WSe<sub>2</sub>–MoSe<sub>2</sub>–WSe<sub>2</sub> trilayer slab with atomic planes in the sequence AbA BcB CbC from bottom to top, sites lettered from the bottom, anions in capitals, strained to a common lattice | LDA (remark: not checked against measurements) | perpendicular separation of neighbouring atomic planes across the gap between layers 1 and 2 from the bottom: 3.059 Å | perpendicular separation of neighbouring atomic planes across the gap between layers 2 and 3 from the bottom: 3.057 Å